Simulation summary

With rev-vdW-DF2//r²SCAN+rVV10, we obtain for the reaction Ru(PhEt)(Et-chd) → RuC16H22(H)* (in which its Ru-C bond parts, with what it took from the surface in brackets; Ru(PhEt)(Et-chd) = (1-ethyl-1,4-cyclohexadiene)(ethylbenzene)ruthenium) on α-cristobalite SiO2(101) with 4.9 Si-H per nm² (1.63 nm² cell) (remark: not checked against measurements) an energy change of reaction from isolated reactants to adsorbed products of -0.36 eV.